{"compound": "intermetallic MgCd3Ga5", "space_group": "Fmm2, #42", "method": "HSE06 hybrid DFT", "density of states within about 0.4 eV of the Fermi level [states/eV per atom]": 0.346, "energy of mixing from MgCd8 and MgGa8 in the I4/mmm structure [meV/atom]": 31.16}